HSE06 predicts that Cu2BeBrCl3 [#8] ((010) in-plane biaxial strain of -2.4%) has a lowest optical phonon at the zone centre (negative if imaginary) of 50.91 cm⁻¹.